Compound	Case	Method	Bader charge of the reacting Ti atom at the transition state [e]	Bader charge of the reacting Mo atom at the transition state [e]	Bader charge of the reacting Cl atom at the transition state [e]
TiN(100) (clean surface)	reaction MoO2Cl2 → MoO2Cl* + Cl* at a full inhibitor layer of iodoethane (bound by EtI → C2H5* + I*; 1.7 per nm²), cell footprint 1.78 nm²	r2SCAN+rVV10	1.91	1.78	-0.68